Computed values

WF6 adsorbed on amorphous SiO2 with 4.1 OH per nm², coverage 0.69 per nm², reacted: split into WF5 (on O) and F (on Si), 1 W-F bond opened by HSE06-D3//r2SCAN+rVV10 (remark: the same calculation in r2SCAN+rVV10 missed its lab check; one small patch, and a learned potential made the glass; the surface is metastable, as it has a lower form; other products may be lower) => reaction energy for chemisorption from the gas, with reaction at the surface (negative = exothermic) -1.66 eV
EtSH adsorbed on bare monoclinic HfO2(-111), coverage 0.76 per nm², reacted: split into C2H5S (on Hf) and H (on O), 1 S-H bond opened by HSE06-D3//r2SCAN+rVV10 (remark: not checked against measurements; other products may be lower) => reaction energy for chemisorption from the gas, with reaction at the surface (negative = exothermic) -1.82 eV
MoCl5 adsorbed on bare Mo(110), coverage 0.89 per nm², reacted: split into MoCl (on Mo) and 4 × Cl (on Mo), 4 Mo-Cl bonds opened by rev-vdW-DF2 (remark: the same calculation in r2SCAN+rVV10 missed its lab check; other products may be lower) => reaction energy for chemisorption from the gas, with reaction at the surface (negative = exothermic) -8.24 eV
3-hexyne adsorbed on amorphous Si3N4 with 4.3 NH2 and 4.3 NH per nm², coverage 0.86 per nm², reacted: 1 of its C on 1 N, 1 of its C on 1 Si, inserted into a surface bond, and in the surface 1 Si-N bond opened by HSE06-D3//r2SCAN+rVV10 (remark: not checked against measurements; one small patch, and a learned potential made the glass; the surface is metastable, as it has a lower form; other products may be lower) => reaction energy for chemisorption from the gas, with reaction at the surface (negative = exothermic) -1.75 eV
Br2 adsorbed on bare Ru(0001), coverage 0.99 per nm², reacted: split into 2 × Br (on Ru), 1 Br-Br bond opened by rev-vdW-DF2 (remark: the same calculation in r2SCAN+rVV10 missed its lab check) => reaction energy for chemisorption from the gas, with reaction at the surface (negative = exothermic) -5.06 eV
acetylacetone (enol) adsorbed on TiN(111), with a full layer of O in the places of the next N, coverage 1.08 per nm², reacted: split into C5H7O2 (on Ti) and H (on O), 1 O-H bond opened by vdW-DF2 (remark: not checked against measurements; an idealized termination; other products may be lower) => reaction energy for chemisorption from the gas, with reaction at the surface (negative = exothermic) -2.09 eV
SF₆ on clean AlN(10-10), coverage 1.08 per nm², reacted: split into SF3 (on N) and 3 × F (on Al), 3 S-F bonds opened by RPBE-D3//r2SCAN+rVV10 (remark: not checked against measurements; other products may be lower) => reaction energy for chemisorption from the gas, with reaction at the surface (negative = exothermic) -5.35 eV
CH₂ adsorbed on the Ir(111)(2×2)-O surface with O in fcc hollows at 1/4 ML, coverage 0.98 per nm², reacted: split into CH (on Ir and O) and H (on Ir), 1 C-H bond opened by rev-vdW-DF2 (remark: not checked against measurements; other products may be lower) => reaction energy for chemisorption from the gas, with reaction at the surface (negative = exothermic) -4.72 eV